Simulation summary

rhombohedral Mo2AsTe4(0001) surface in R-3m, no. 166; r2SCAN+rVV10; ionization potential 4.63 eV
AgHg2GaSCl3 in P-1, (001) surface; r²SCAN; ionization potential 6.04 eV
orthorhombic Ga2Se5(0 1 0) surface in Pnnm, no. 58; r²SCAN; ionization potential 5.72 eV
Cs6Sn2O7 in P21/c, (101) surface; r²SCAN; ionization potential 3.72 eV
orthorhombic Fe2RuTe3Se3(0 0 1) surface in P2_12_12_1, no. 19, non-spin-polarized; r2SCAN+rVV10; ionization potential 5.05 eV
monoclinic Cu2HgO2(2 0 -1) surface in C2/m, no. 12; r2SCAN+U; ionization potential 5.21 eV
tetragonal Mg4Cu3AgSb4(0 0 1) surface in I-4c2, no. 120; r2SCAN+rVV10; ionization potential 4.30 eV
tetragonal Al2SnSe(1 1 0) surface in I-42d, no. 122; r²SCAN; ionization potential 4.88 eV
VS3 in P21/m, (001) surface; r2SCAN+rVV10; ionization potential 5.21 eV
tetragonal CsZnInAs2(0 0 1) surface in P4_2/mmc, no. 131; r2SCAN+rVV10; ionization potential 1.80 eV
hexagonal ScAlO3 (scandium aluminate) in P6_3cm, no. 185, (11-20) face; r²SCAN; ionization potential 6.51 eV
orthorhombic MgAl2Nb4O10(0 1 0) surface in Pnnm, no. 58; r²SCAN; ionization potential 2.09 eV
monoclinic CsTi2SbO6(0 0 1) surface in P2_1/m, no. 11; r²SCAN; ionization potential 4.44 eV
chalcopyrite BeCN2 in I-42d, (110) surface; r²SCAN; ionization potential 6.37 eV
rhombohedral ScInSe2(0001) surface in R-3m, no. 166; r2SCAN+rVV10; ionization potential 4.32 eV
CsHgAlTe3 in C2/c, (001) surface; r²SCAN; ionization potential 4.43 eV
monoclinic AlBO3 (aluminum orthoborate) in Cc, no. 9, (0 1 0) face; r²SCAN; ionization potential 8.15 eV
(S6)(As4O6) in R-3m, (10-14) surface; r2SCAN+rVV10; ionization potential 6.16 eV
tetragonal Li2AuAlSb2(1 1 0) surface in I-42d, no. 122; r²SCAN; ionization potential 4.19 eV
spinel zirconium(IV) nitride(1 0 0) surface; r²SCAN; ionization potential 4.67 eV
monoclinic YBiO4(1 1 -1) surface in P2/c, no. 13; r²SCAN; ionization potential 7.08 eV
MoB2O6 in C2, (001) surface; r²SCAN; ionization potential 8.41 eV
Na5InSe4 in Pbca, (111) surface; r2SCAN+rVV10; ionization potential 4.00 eV
tetragonal Sn4Sb(1 1 0) surface in I4_1/a, no. 88; r²SCAN; ionization potential 4.76 eV
Sc2InS4 in C2/m, (201) surface; r²SCAN; ionization potential 6.39 eV
rhombohedral CdPdO3(0001) surface in R-3, no. 148; r2SCAN+rVV10; ionization potential 5.86 eV
CsDySb2Te5 in Pnma, (001) surface; r2SCAN+rVV10 (remark: 4f levels left out); ionization potential 5.13 eV
trigonal MgZnP2S6(0001) surface in P-31c, no. 163; r2SCAN+rVV10; ionization potential 6.60 eV
cubic GaN (gallium nitride) in Fm-3c, no. 226, (1 0 0) face; r²SCAN; ionization potential 5.78 eV [experiment: GaN (P63mc): ionisation energy = 7.5 eV (p-type; sum of electron affinity and band gap)]
monoclinic LiBaYMg2Ag2Sb4(1 0 1) surface in P2_1/m, no. 11; r²SCAN; ionization potential 3.57 eV
orthorhombic Y2GeO5 (yttrium oxyorthogermanate) in Pnma, no. 62, (2 1 0) face; r²SCAN; ionization potential 6.61 eV
tetragonal LiAlS2 (lithium aluminum disulfide) in P-4m2, no. 115, (0 0 1) face; r²SCAN; ionization potential 4.24 eV